Simulation summary

Ag2TeS (Cmc21) by DFT-PBEsol => θD from the mean sound velocity 159.3 K